Q: What does DD-r²SCANH give for ferroelectric orthorhombic HfO2?
A: The calculated widest gap in the density of states around EF is 6.796 eV and the calculated energy gap between occupied and unoccupied states is 6.796 eV.
Experimentally, HfO2 (amorphous) has a band gap of 5.7 eV (electron energy loss spectroscopy).

Q: What does DFT (PBEsol) give for trigonal Mg3Cd2HgTe6 in P3m1?
A: The calculated widest gap in the density of states around EF is 0.576 eV and the calculated energy gap between occupied and unoccupied states is 0.576 eV.

Task: estimate the HSEsol result for zinc at the gallium position (Zn_Ga) (site 1 of 2) in tetragonal ScGa3Al2N6 in P-4m2 (1 in 12) (remark: doubtful).
Answer: calculated widest gap in the density of states around EF 2.775 eV and total magnetization of the cell 1 Bohr magnetons

Task: estimate the GW (G0W0 from r²SCAN) result for a neutral titanium-on-zirconium antisite (Ti_Zr) in monoclinic Zr2TiSn2Se10 in C2/m (30-atom cell).
Answer: calculated widest gap in the density of states around EF 0.812 eV and calculated energy gap between occupied and unoccupied states 0.812 eV

Task: estimate the HSE06 hybrid DFT result for indium at the tin position (In_Sn) in monoclinic SnWO5 in C2 (1 in 4) (remark: doubtful).
Answer: calculated widest gap in the density of states around EF 2.219 eV

Task: estimate the HSE06 hybrid DFT result for bismuth at the tungsten position (Bi_W) in tetragonal WO3 in P-421m (25% Bi).
Answer: calculated widest gap in the density of states around EF 0.822 eV, calculated energy gap between occupied and unoccupied states 0.000 eV and largest on-site spin moment 0.216 Bohr magnetons
When WO3 (P21/c) is measured, the band gap is 2.6 eV (n-type).

Q: What does HSE06 hybrid DFT give for cesium at the barium position (Cs_Ba) (site 2 of 4) in monoclinic Ba5CrN5 in C2/m (1 in 20)?
A: The calculated widest gap in the density of states around EF is 0.209 eV, the calculated energy gap between occupied and unoccupied states is 0.105 eV, the total magnetization of the cell is 1 Bohr magnetons and the largest on-site spin moment is 0.012 Bohr magnetons.

Task: estimate the HSE06 hybrid DFT result for a neutral tellurium-on-mercury antisite (Te_Hg) (site 2 of 3) in orthorhombic Cd4Hg3Te7 in Imm2 (28-atom cell).
Answer: calculated widest gap in the density of states around EF 0.642 eV and calculated energy gap between occupied and unoccupied states 0.642 eV